Relaxed structures from a DFT study of these cases:
- bis(ethylcyclopentadienyl)ruthenium adsorbed on a full inhibitor layer of (dimethylamino)dimethyl(octyl)silane (bound by SiMe2(nOct)(NMe2) → SiC12H28N* + ½ H2; 1.1 per nm²) on bare TiN(100)
- the reaction Ru(EtCp)2 → C14H17Ru* + H* (by C-H scission, on the surface's metal atoms; Ru(EtCp)2 = bis(ethylcyclopentadienyl)ruthenium) at a full inhibitor layer of (dimethylamino)dimethyl(octyl)silane (bound by SiMe2(nOct)(NMe2) → SiC12H28N* + ½ H2; 1.1 per nm²) on bare TiN(100)
- the reaction [C12H28NSi]* + Ru(EtCp)2 → EtCp* + [C12H28NSi]Ru(EtCp)* (Ru(EtCp)2 = bis(ethylcyclopentadienyl)ruthenium) at a full inhibitor layer of (dimethylamino)dimethyl(octyl)silane (bound by SiMe2(nOct)(NMe2) → SiC12H28N* + ½ H2; 1.1 per nm²) on bare TiN(100)
- bis(ethylcyclopentadienyl)ruthenium adsorbed on a full inhibitor layer of (dimethylamino)dimethyl(octyl)silane (bound by SiMe2(nOct)(NMe2) → SiC12H28N* + ½ H2; 1.1 per nm²), less one molecule per cell, on bare TiN(100)
- the reaction Ru(EtCp)2 → C14H17Ru* + H* (by C-H scission, on the surface's metal atoms; Ru(EtCp)2 = bis(ethylcyclopentadienyl)ruthenium) at a full inhibitor layer of (dimethylamino)dimethyl(octyl)silane (bound by SiMe2(nOct)(NMe2) → SiC12H28N* + ½ H2; 1.1 per nm²), less one molecule per cell, on bare TiN(100)
- the reaction [C12H28NSi]* + Ru(EtCp)2 → EtCp* + [C12H28NSi]Ru(EtCp)* (Ru(EtCp)2 = bis(ethylcyclopentadienyl)ruthenium) at a full inhibitor layer of (dimethylamino)dimethyl(octyl)silane (bound by SiMe2(nOct)(NMe2) → SiC12H28N* + ½ H2; 1.1 per nm²), less one molecule per cell, on bare TiN(100)

They can include metastable forms and reference structures, such as a clean host or a free molecule. Learned potentials proposed many of the starting structures, and made any amorphous part.

A slab (C38H74N82RuSi2Ti80), relaxed in r2SCAN+rVV10 with the first 80 atoms held:
277
Lattice="13.3585 0 0 0 13.3585 0 0 0 30" pbc="T T F"
N 0 0 6
N 6.679 0 6
Ti 4.676 0.668 6
Ti 11.355 0.668 6
N 2.672 1.336 6
N 9.351 1.336 6
Ti 0.668 2.004 6
Ti 7.347 2.004 6
N 5.343 2.672 6
N 12.023 2.672 6
Ti 3.34 3.34 6
Ti 10.019 3.34 6
N 1.336 4.008 6
N 8.015 4.008 6
Ti 6.011 4.676 6
Ti 12.691 4.676 6
N 4.008 5.343 6
N 10.687 5.343 6
Ti 2.004 6.011 6
Ti 8.683 6.011 6
N 0 6.679 6
N 6.679 6.679 6
Ti 4.676 7.347 6
Ti 11.355 7.347 6
N 2.672 8.015 6
N 9.351 8.015 6
Ti 0.668 8.683 6
Ti 7.347 8.683 6
N 5.343 9.351 6
N 12.023 9.351 6
Ti 3.34 10.019 6
Ti 10.019 10.019 6
N 1.336 10.687 6
N 8.015 10.687 6
Ti 6.011 11.355 6
Ti 12.691 11.355 6
N 4.008 12.023 6
N 10.687 12.023 6
Ti 2.004 12.691 6
Ti 8.683 12.691 6
Ti 0 0 8.112
Ti 6.679 0 8.112
N 4.676 0.668 8.112
N 11.355 0.668 8.112
Ti 2.672 1.336 8.112
Ti 9.351 1.336 8.112
N 0.668 2.004 8.112
N 7.347 2.004 8.112
Ti 5.343 2.672 8.112
Ti 12.023 2.672 8.112
N 3.34 3.34 8.112
N 10.019 3.34 8.112
Ti 1.336 4.008 8.112
Ti 8.015 4.008 8.112
N 6.011 4.676 8.112
N 12.691 4.676 8.112
Ti 4.008 5.343 8.112
Ti 10.687 5.343 8.112
N 2.004 6.011 8.112
N 8.683 6.011 8.112
Ti 0 6.679 8.112
Ti 6.679 6.679 8.112
N 4.676 7.347 8.112
N 11.355 7.347 8.112
Ti 2.672 8.015 8.112
Ti 9.351 8.015 8.112
N 0.668 8.683 8.112
N 7.347 8.683 8.112
Ti 5.343 9.351 8.112
Ti 12.023 9.351 8.112
N 3.34 10.019 8.112
N 10.019 10.019 8.112
Ti 1.336 10.687 8.112
Ti 8.015 10.687 8.112
N 6.011 11.355 8.112
N 12.691 11.355 8.112
Ti 4.008 12.023 8.112
Ti 10.687 12.023 8.112
N 2.004 12.691 8.112
N 8.683 12.691 8.112
N 0.001 0 10.236
N 6.681 0.002 10.234
Ti 4.675 0.68 10.244
Ti 11.361 0.665 10.225
N 2.676 1.339 10.242
N 9.35 1.33 10.239
Ti 0.675 2 10.227
Ti 7.347 2.038 10.212
N 12.017 2.673 10.242
Ti 3.358 3.338 10.241
Ti 9.997 3.35 10.226
N 1.338 4.007 10.239
N 8.011 4.01 10.25
Ti 6.02 4.653 10.224
Ti 12.684 4.676 10.224
N 4.013 5.347 10.238
N 10.684 5.344 10.244
Ti 2.005 6.013 10.222
Ti 8.674 5.984 10.228
N 0 6.679 10.237
N 6.68 6.682 10.234
Ti 11.355 7.348 10.22
Ti 4.678 7.359 10.239
N 2.675 8.018 10.241
N 9.347 8.011 10.239
Ti 0.671 8.681 10.222
Ti 7.349 8.719 10.218
N 12.017 9.353 10.238
Ti 3.361 10.02 10.239
Ti 9.999 10.031 10.235
N 1.34 10.687 10.236
Ti 6.023 11.333 10.223
Ti 12.685 11.357 10.228
N 4.013 12.027 10.235
N 10.685 12.023 10.247
Ti 2.003 12.696 10.228
Ti 8.678 12.661 10.233
N 5.345 2.67 10.257
N 5.347 9.349 10.251
N 8.014 10.689 10.257
Ti 0.006 0.004 12.241
Ti 6.685 0 12.212
Ti 9.363 1.337 12.221
Ti 12.023 2.674 12.23
Ti 1.326 4.011 12.226
Ti 3.994 5.347 12.244
Ti 10.678 5.341 12.243
Ti 6.68 6.677 12.212
Ti 13.356 6.679 12.23
Ti 2.676 8.018 12.235
Ti 9.365 8.016 12.225
Ti 12.027 9.347 12.23
Ti 1.333 10.682 12.223
Ti 3.998 12.03 12.243
Ti 2.677 1.348 12.25
N 7.364 1.982 12.279
Ti 5.362 2.679 12.349
N 5.991 4.699 12.307
N 7.363 8.661 12.291
Ti 5.357 9.359 12.342
N 5.995 11.378 12.301
Ti 10.686 12.02 12.252
N 4.687 0.673 12.393
N 11.358 0.671 12.382
N 0.667 2.012 12.378
N 3.337 3.345 12.389
N 10.018 3.333 12.4
Ti 8.008 3.991 12.437
N 12.688 4.675 12.396
N 1.996 6.016 12.39
N 8.678 6.014 12.39
N 4.682 7.35 12.394
N 11.357 7.344 12.376
N 0.669 8.684 12.379
N 3.338 10.021 12.392
N 10.02 10.012 12.407
N 12.696 11.35 12.375
N 2.002 12.692 12.377
N 8.68 12.695 12.408
Ti 8.001 10.67 12.458
H 7.414 1.208 14.508
H 7.259 7.855 14.506
H 3.176 11.747 14.543
H 4.881 12.304 14.485
C 7.31 3.765 14.557
H 3.18 4.712 14.59
H 4.749 5.578 14.59
N 6.021 9.543 14.635
C 7.251 10.441 14.586
H 2.968 1.023 14.7
N 6.1 2.844 14.663
H 6.998 4.778 14.845
H 10.21 8.14 14.783
H 3.452 8.243 14.808
H 12.583 9.151 14.847
H 0.77 12.899 14.782
H 11.209 12.906 14.77
H 13.271 1.084 14.888
H 1.673 10.008 14.903
H 6.959 11.453 14.901
H 5.759 0.784 15.018
H 2.062 2.51 15.024
H 12.2 6.672 14.999
H 1.124 7.556 14.965
H 12.14 11.432 14.987
C 6.559 1.519 15.116
H 10.1 5.547 15.078
H 5.604 7.508 15.073
C 6.432 8.217 15.125
C 4.117 11.816 15.101
C 4.054 4.98 15.192
H 8.043 3.444 15.313
H 8.62 6.43 15.302
H 7.954 10.078 15.35
C 0.369 0.285 15.489
C 2.559 1.658 15.504
C 11.619 12.224 15.533
C 9.61 6.28 15.737
C 10.408 7.585 15.712
C 3.337 8.871 15.705
Si 4.721 10.152 15.694
H 9.996 10.838 15.745
C 11.907 7.341 15.823
C 0.904 8.217 15.817
C 12.785 8.585 15.771
C 1.892 9.377 15.778
H 8.957 13.077 15.784
Si 4.928 3.465 15.857
H 3.928 12.49 15.941
H 3.704 5.631 15.999
H 6.905 1.528 16.161
H 6.808 8.257 16.158
C 1.522 0.865 16.301
H 0.884 5.374 16.289
C 10.463 11.633 16.335
C 3.705 2.14 16.399
C 12.655 12.987 16.354
H 3.512 8.19 16.55
H 10.068 8.241 16.525
H 12.53 9.266 16.593
H 12.128 6.794 16.747
H 1.098 7.62 16.716
H 1.748 10.021 16.656
C 9.402 12.666 16.695
H 2.027 0.049 16.836
H 4.277 1.277 16.764
H 11.952 4.093 16.89
H 12.173 0.399 16.968
H 1.114 1.527 17.073
C 0.731 4.712 17.129
H 8.943 4.729 17.103
C 9.463 5.689 17.132
H 13.131 12.288 17.055
H 6.488 4.84 17.231
H 10.853 11.157 17.243
H 9.822 0.14 17.267
H 3.254 2.57 17.303
H 8.597 12.226 17.288
C 5.838 3.982 17.416
C 5.359 10.389 17.439
C 12.874 4.036 17.45
H 6.167 11.125 17.464
H 10.43 5.531 17.611
H 6.458 3.183 17.831
H 8.882 6.36 17.773
H 5.729 9.466 17.889
C 1.705 4.354 18.111
H 4.55 10.763 18.074
H 5.12 4.272 18.188
H 2.72 4.718 18.154
C 13.103 3.258 18.626
H 13.282 8.238 18.585
C 1.103 3.443 19.043
H 12.382 2.619 19.118
Ru 0.066 5.35 19.126
H 10.98 6.987 19.181
C 13.144 7.51 19.37
C 11.921 6.845 19.689
H 2.036 1.714 19.825
H 10.348 4.106 19.78
H 3.813 3.431 19.927
C 1.776 2.724 20.17
H 9.4 5.504 20.278
C 0.786 7.051 20.278
H 1.821 7.36 20.291
C 9.985 4.66 20.648
C 3.031 3.413 20.688
C 12.155 5.966 20.795
H 1.056 2.589 20.982
H 2.817 4.446 20.973
H 9.311 4.015 21.214
C 0.176 6.104 21.156
C 11.147 5.125 21.516
H 3.433 2.892 21.558
H 11.66 4.262 21.948
H 0.667 5.565 21.955
H 10.756 5.702 22.364

A slab (C38H74N82RuSi2Ti80), relaxed in r2SCAN+rVV10 with the first 80 atoms held:
277
Lattice="13.3585 0 0 0 13.3585 0 0 0 30" pbc="T T F"
N 0 0 6
N 6.679 0 6
Ti 4.676 0.668 6
Ti 11.355 0.668 6
N 2.672 1.336 6
N 9.351 1.336 6
Ti 0.668 2.004 6
Ti 7.347 2.004 6
N 5.343 2.672 6
N 12.023 2.672 6
Ti 3.34 3.34 6
Ti 10.019 3.34 6
N 1.336 4.008 6
N 8.015 4.008 6
Ti 6.011 4.676 6
Ti 12.691 4.676 6
N 4.008 5.343 6
N 10.687 5.343 6
Ti 2.004 6.011 6
Ti 8.683 6.011 6
N 0 6.679 6
N 6.679 6.679 6
Ti 4.676 7.347 6
Ti 11.355 7.347 6
N 2.672 8.015 6
N 9.351 8.015 6
Ti 0.668 8.683 6
Ti 7.347 8.683 6
N 5.343 9.351 6
N 12.023 9.351 6
Ti 3.34 10.019 6
Ti 10.019 10.019 6
N 1.336 10.687 6
N 8.015 10.687 6
Ti 6.011 11.355 6
Ti 12.691 11.355 6
N 4.008 12.023 6
N 10.687 12.023 6
Ti 2.004 12.691 6
Ti 8.683 12.691 6
Ti 0 0 8.112
Ti 6.679 0 8.112
N 4.676 0.668 8.112
N 11.355 0.668 8.112
Ti 2.672 1.336 8.112
Ti 9.351 1.336 8.112
N 0.668 2.004 8.112
N 7.347 2.004 8.112
Ti 5.343 2.672 8.112
Ti 12.023 2.672 8.112
N 3.34 3.34 8.112
N 10.019 3.34 8.112
Ti 1.336 4.008 8.112
Ti 8.015 4.008 8.112
N 6.011 4.676 8.112
N 12.691 4.676 8.112
Ti 4.008 5.343 8.112
Ti 10.687 5.343 8.112
N 2.004 6.011 8.112
N 8.683 6.011 8.112
Ti 0 6.679 8.112
Ti 6.679 6.679 8.112
N 4.676 7.347 8.112
N 11.355 7.347 8.112
Ti 2.672 8.015 8.112
Ti 9.351 8.015 8.112
N 0.668 8.683 8.112
N 7.347 8.683 8.112
Ti 5.343 9.351 8.112
Ti 12.023 9.351 8.112
N 3.34 10.019 8.112
N 10.019 10.019 8.112
Ti 1.336 10.687 8.112
Ti 8.015 10.687 8.112
N 6.011 11.355 8.112
N 12.691 11.355 8.112
Ti 4.008 12.023 8.112
Ti 10.687 12.023 8.112
N 2.004 12.691 8.112
N 8.683 12.691 8.112
N 0.001 0 10.235
N 6.681 0.002 10.233
Ti 4.675 0.679 10.243
Ti 11.361 0.664 10.225
N 2.676 1.339 10.242
N 9.349 1.329 10.24
Ti 0.674 1.999 10.226
Ti 7.347 2.038 10.212
N 12.018 2.673 10.241
Ti 3.358 3.339 10.241
Ti 9.996 3.35 10.226
N 1.338 4.007 10.238
Ti 6.02 4.653 10.224
Ti 12.683 4.676 10.223
N 4.013 5.347 10.236
N 10.683 5.344 10.244
Ti 2.005 6.013 10.221
Ti 8.674 5.983 10.229
N -0.001 6.678 10.237
N 6.68 6.682 10.234
Ti 11.354 7.347 10.22
Ti 4.679 7.358 10.24
N 2.675 8.018 10.241
N 9.347 8.01 10.239
Ti 0.671 8.681 10.222
Ti 7.349 8.719 10.218
N 12.018 9.353 10.238
Ti 3.362 10.02 10.239
Ti 9.999 10.03 10.235
N 1.34 10.687 10.236
Ti 6.024 11.332 10.222
Ti 12.685 11.357 10.228
N 4.013 12.027 10.235
N 10.685 12.023 10.247
Ti 2.003 12.695 10.228
Ti 8.678 12.66 10.233
N 5.345 2.669 10.256
N 8.011 4.009 10.25
N 5.347 9.349 10.252
N 8.014 10.689 10.257
Ti 0.006 0.003 12.24
Ti 6.685 0 12.212
Ti 2.677 1.347 12.249
Ti 9.364 1.337 12.222
Ti 12.023 2.674 12.229
Ti 1.327 4.011 12.225
Ti 3.994 5.348 12.245
Ti 10.676 5.34 12.243
Ti 6.682 6.677 12.212
Ti 13.356 6.679 12.23
Ti 2.676 8.018 12.235
Ti 9.365 8.016 12.225
Ti 12.027 9.346 12.23
Ti 1.334 10.681 12.223
Ti 3.998 12.03 12.243
N 7.363 1.98 12.28
Ti 5.357 2.678 12.349
N 5.993 4.698 12.304
N 7.364 8.66 12.291
Ti 5.357 9.359 12.343
N 5.995 11.378 12.301
Ti 10.686 12.019 12.253
N 4.686 0.673 12.391
N 11.358 0.671 12.383
N 0.667 2.012 12.377
N 3.337 3.344 12.389
N 10.017 3.332 12.4
Ti 8.005 3.987 12.439
N 12.688 4.674 12.394
N 1.996 6.015 12.389
N 8.677 6.013 12.392
N 11.357 7.344 12.379
N 4.682 7.35 12.392
N 0.669 8.683 12.379
N 3.339 10.021 12.393
N 10.02 10.012 12.409
N 12.696 11.35 12.374
N 2.002 12.692 12.377
N 8.68 12.694 12.408
Ti 8.003 10.671 12.458
H 7.327 1.156 14.502
H 4.813 5.571 14.504
H 7.283 7.864 14.521
H 4.883 12.292 14.467
C 7.305 3.741 14.557
H 3.199 4.783 14.565
N 6.03 9.545 14.638
C 7.257 10.446 14.587
H 3.175 11.751 14.56
H 2.995 1.038 14.717
N 6.076 2.844 14.657
H 11.257 12.819 14.724
H 13.29 1.023 14.83
H 3.471 8.237 14.825
H 12.597 9.069 14.833
H 0.806 12.845 14.805
H 7.016 4.756 14.865
H 10.232 8.066 14.856
H 1.68 9.977 14.881
H 6.962 11.458 14.899
H 2.031 2.501 14.968
H 10.084 5.512 15.008
H 12.248 6.602 15.039
H 1.167 7.513 15.023
H 12.185 11.36 15.034
H 5.667 0.806 15.055
C 6.497 1.511 15.122
C 4.097 5.034 15.139
H 5.622 7.506 15.065
C 6.445 8.22 15.129
C 4.125 11.82 15.102
H 8.035 3.393 15.303
H 7.96 10.087 15.352
C 0.384 0.254 15.473
C 2.542 1.683 15.49
H 8.635 6.367 15.455
C 11.647 12.175 15.529
H 8.983 13.031 15.648
C 3.35 8.874 15.714
Si 4.732 10.157 15.698
Si 4.913 3.505 15.842
C 9.665 6.185 15.771
C 10.45 7.496 15.772
C 0.929 8.203 15.847
C 12.805 8.538 15.777
C 1.902 9.374 15.774
H 10.02 10.795 15.765
H 3.791 5.732 15.921
C 11.954 7.277 15.859
H 3.959 12.505 15.937
H 6.869 1.525 16.158
H 6.807 8.261 16.167
C 1.512 0.879 16.286
C 10.469 11.622 16.325
C 12.655 12.983 16.34
C 3.639 2.238 16.402
H 0.925 5.421 16.47
H 10.112 8.129 16.604
H 3.523 8.204 16.568
H 12.525 9.239 16.574
H 1.753 10.04 16.634
C 9.396 12.67 16.595
H 2.03 0.086 16.843
H 12.203 6.748 16.787
H 1.124 7.646 16.772
H 12.149 0.414 16.908
H 4.18 1.405 16.873
H 1.082 1.544 17.043
H 9.794 0.173 17.137
H 9.09 4.54 17.064
C 9.656 5.473 17.117
H 13.12 12.321 17.083
H 3.142 2.751 17.238
H 8.57 12.26 17.18
H 6.396 4.922 17.269
H 10.831 11.196 17.269
C 5.832 3.996 17.405
C 1.073 4.902 17.404
C 5.368 10.395 17.443
H 10.665 5.234 17.462
H 6.183 11.122 17.474
H 12.583 3.654 17.579
H 6.538 3.23 17.734
H 9.184 6.101 17.879
H 5.726 9.467 17.895
C 0.173 3.964 17.992
H 3.062 5.659 18.098
H 4.56 10.776 18.075
H 5.116 4.152 18.216
C 2.208 5.02 18.264
H 13.166 8.398 18.578
H 11.102 6.766 19.132
C 0.759 3.497 19.209
C 2.025 4.146 19.386
Ru 0.444 5.642 19.372
C 13.105 7.716 19.412
C 12.009 6.851 19.71
H 0.331 2.771 19.885
H 11.122 3.783 19.967
H 9.84 4.978 20.142
H 4.42 5.472 20.066
H 3.673 3.071 20.17
C 0.74 7.531 20.42
C 3.001 3.878 20.489
H 1.686 8.046 20.48
C 10.527 4.336 20.696
C 3.829 5.089 20.9
C 12.316 6.119 20.902
H 3.18 5.896 21.244
H 9.927 3.626 21.267
C 0.253 6.549 21.336
H 2.452 3.491 21.353
C 11.431 5.147 21.616
H 4.522 4.831 21.701
H 12.061 4.474 22.206
H 0.768 6.187 22.214
H 10.815 5.698 22.337

A slab (C38H74N82RuSi2Ti80), relaxed in r2SCAN+rVV10 with the first 80 atoms held:
277
Lattice="13.3585 0 0 0 13.3585 0 0 0 30" pbc="T T F"
N 0 0 6
N 6.679 0 6
Ti 4.676 0.668 6
Ti 11.355 0.668 6
N 2.672 1.336 6
N 9.351 1.336 6
Ti 0.668 2.004 6
Ti 7.347 2.004 6
N 5.343 2.672 6
N 12.023 2.672 6
Ti 3.34 3.34 6
Ti 10.019 3.34 6
N 1.336 4.008 6
N 8.015 4.008 6
Ti 6.011 4.676 6
Ti 12.691 4.676 6
N 4.008 5.343 6
N 10.687 5.343 6
Ti 2.004 6.011 6
Ti 8.683 6.011 6
N 0 6.679 6
N 6.679 6.679 6
Ti 4.676 7.347 6
Ti 11.355 7.347 6
N 2.672 8.015 6
N 9.351 8.015 6
Ti 0.668 8.683 6
Ti 7.347 8.683 6
N 5.343 9.351 6
N 12.023 9.351 6
Ti 3.34 10.019 6
Ti 10.019 10.019 6
N 1.336 10.687 6
N 8.015 10.687 6
Ti 6.011 11.355 6
Ti 12.691 11.355 6
N 4.008 12.023 6
N 10.687 12.023 6
Ti 2.004 12.691 6
Ti 8.683 12.691 6
Ti 0 0 8.112
Ti 6.679 0 8.112
N 4.676 0.668 8.112
N 11.355 0.668 8.112
Ti 2.672 1.336 8.112
Ti 9.351 1.336 8.112
N 0.668 2.004 8.112
N 7.347 2.004 8.112
Ti 5.343 2.672 8.112
Ti 12.023 2.672 8.112
N 3.34 3.34 8.112
N 10.019 3.34 8.112
Ti 1.336 4.008 8.112
Ti 8.015 4.008 8.112
N 6.011 4.676 8.112
N 12.691 4.676 8.112
Ti 4.008 5.343 8.112
Ti 10.687 5.343 8.112
N 2.004 6.011 8.112
N 8.683 6.011 8.112
Ti 0 6.679 8.112
Ti 6.679 6.679 8.112
N 4.676 7.347 8.112
N 11.355 7.347 8.112
Ti 2.672 8.015 8.112
Ti 9.351 8.015 8.112
N 0.668 8.683 8.112
N 7.347 8.683 8.112
Ti 5.343 9.351 8.112
Ti 12.023 9.351 8.112
N 3.34 10.019 8.112
N 10.019 10.019 8.112
Ti 1.336 10.687 8.112
Ti 8.015 10.687 8.112
N 6.011 11.355 8.112
N 12.691 11.355 8.112
Ti 4.008 12.023 8.112
Ti 10.687 12.023 8.112
N 2.004 12.691 8.112
N 8.683 12.691 8.112
N 6.683 0.008 10.235
Ti 4.682 0.683 10.243
Ti 11.36 0.662 10.216
N 2.681 1.339 10.24
N 9.353 1.334 10.237
Ti 0.684 2.004 10.221
Ti 7.357 2.052 10.223
N 12.02 2.669 10.241
Ti 3.371 3.342 10.244
Ti 10.008 3.377 10.211
N 1.331 4.009 10.246
Ti 6.033 4.655 10.231
Ti 12.64 4.686 10.236
N 4.015 5.347 10.239
Ti 1.997 6.008 10.236
Ti 8.703 5.971 10.206
N 6.684 6.684 10.232
N 13.352 6.674 10.246
Ti 11.344 7.308 10.231
Ti 4.664 7.359 10.238
N 2.665 8.016 10.248
N 9.346 8.013 10.234
Ti 0.659 8.677 10.239
Ti 7.341 8.724 10.211
N 12.014 9.34 10.247
Ti 3.357 10.016 10.242
Ti 10.009 10.034 10.223
N 1.338 10.683 10.241
N 8.011 10.689 10.247
Ti 6.017 11.336 10.222
Ti 12.688 11.352 10.226
N 4.013 12.027 10.237
N 10.686 12.024 10.238
Ti 2.006 12.691 10.225
Ti 8.67 12.656 10.221
N 0.004 13.357 10.237
N 5.354 2.672 10.25
N 8.02 4.013 10.269
N 10.678 5.341 10.261
N 5.342 9.35 10.251
Ti 2.682 1.34 12.237
Ti 9.364 1.314 12.211
Ti 12.046 2.664 12.226
Ti 1.348 4 12.23
Ti 6.665 6.689 12.198
Ti 13.323 6.66 12.245
Ti 9.366 8.031 12.205
Ti 1.329 10.684 12.232
Ti 3.993 12.028 12.247
Ti 10.68 12.019 12.233
Ti 0.004 13.35 12.231
Ti 6.681 13.355 12.213
N 7.383 1.994 12.295
Ti 5.379 2.689 12.347
N 10.054 3.273 12.316
N 6.02 4.705 12.316
Ti 3.989 5.352 12.251
N 8.651 6.077 12.306
N 11.336 7.343 12.345
Ti 2.666 8.02 12.251
N 7.359 8.67 12.272
Ti 5.363 9.361 12.344
Ti 12.027 9.364 12.253
N 5.995 11.381 12.3
N 4.691 0.673 12.384
N 11.366 0.657 12.363
N 0.674 2.003 12.382
N 3.343 3.344 12.395
N 12.679 4.655 12.361
N 1.988 6.007 12.396
N 4.679 7.352 12.391
N 0.656 8.681 12.396
N 3.336 10.021 12.393
N 10.011 10.014 12.378
Ti 8.009 10.678 12.44
N 12.688 11.353 12.387
N 2.002 12.692 12.391
N 8.681 12.693 12.393
Ti 8.057 4.019 12.641
Ti 10.564 5.288 12.726
H 9.242 4.637 13.87
H 4.913 5.474 14.428
H 7.2 1.092 14.493
H 7.405 7.862 14.504
H 4.892 12.257 14.499
H 3.167 5.065 14.586
N 6.107 9.52 14.629
C 7.3 10.457 14.565
H 3.211 11.641 14.588
H 10.264 1.31 14.687
N 5.977 2.789 14.65
C 7.21 3.668 14.655
H 11.984 8.79 14.694
H 11.179 10.367 14.669
H 3.416 1.511 14.76
C 11.049 5.704 14.806
H 12.132 5.908 14.831
H 12.601 2.353 14.93
H 3.641 8.067 14.886
H 6.968 11.463 14.858
H 1.114 0.726 15.005
H 5.535 0.754 15.04
H 1.593 3.214 14.999
H 6.94 4.678 15
H 10.558 6.67 14.985
C 6.37 1.449 15.112
C 4.137 5.078 15.095
H 5.758 7.472 15.064
C 6.565 8.206 15.116
C 4.157 11.747 15.131
H 12.173 13.204 15.098
H 0.845 8.196 15.218
H 2.541 9.361 15.294
C 11.634 9.623 15.331
H 8.023 10.143 15.33
H 0.161 10.64 15.276
H 9.992 12.137 15.268
H 8.559 13.118 15.318
H 7.908 3.269 15.403
C 10.385 0.858 15.682
C 3.313 2.095 15.688
Si 4.673 3.396 15.703
H 9.709 8.705 15.724
C 3.42 8.818 15.661
Si 4.809 10.088 15.707
C 12.789 1.766 15.844
C 1.864 2.555 15.837
H 11.135 3.762 15.757
C 9.519 12.966 15.813
C 11.866 0.558 15.88
C 0.899 1.375 15.868
C 10.688 4.739 15.94
H 4.053 5.791 15.917
H 9.606 4.58 15.957
C 12.826 10.253 16.038
H 3.958 12.415 15.972
H 6.741 1.462 16.148
H 6.934 8.258 16.15
H 1.989 6.365 16.341
H 13.114 7.322 16.263
C 0.615 7.997 16.273
C 10.571 9.085 16.277
H 10.045 1.626 16.389
H 3.539 1.381 16.492
H 12.483 11.125 16.606
H 12.563 2.434 16.685
H 1.74 3.156 16.747
H 12.015 0.032 16.831
H 1.104 0.765 16.758
C 1.798 7.279 16.914
H 10.953 8.267 16.891
H 10.217 9.875 16.945
C 3.075 8.124 16.98
C 0.225 9.304 16.962
H 13.314 4.856 17.339
C 11.114 5.26 17.277
H 3.913 7.496 17.304
H 1.115 9.827 17.325
H 8.659 11.651 17.311
C 9.269 12.555 17.258
C 5.465 10.324 17.445
H 6.279 11.054 17.445
C 5.29 3.608 17.456
H 6.107 4.332 17.509
C 12.444 5.295 17.808
H 2.966 8.875 17.769
H 10.198 12.358 17.8
H 8.74 13.348 17.793
H 5.645 2.671 17.891
H 1.532 6.959 17.927
H 12.985 9.076 17.851
H 5.837 9.404 17.9
H 4.477 3.976 18.09
H 9.218 6.126 18.076
H 4.675 10.713 18.093
C 10.281 5.973 18.197
H 8.3 2.447 18.279
H 10.864 1.513 18.354
C 12.433 6.04 19.03
C 10.871 2.126 19.241
Ru 11.172 4.291 19.265
C 11.088 6.458 19.273
C 8.309 2.617 19.361
H 7.776 3.556 19.529
H 6.564 1.357 19.711
H 13.283 6.243 19.664
C 9.724 2.754 19.824
H 8.11 0.531 19.947
H 13.028 2.109 19.854
C 12.015 2.436 20.039
C 7.584 1.478 20.082
H 10.745 7.036 20.119
C 10.17 3.442 20.998
C 11.58 3.25 21.13
H 7.531 1.673 21.155
H 9.543 4.017 21.664
H 12.207 3.653 21.911
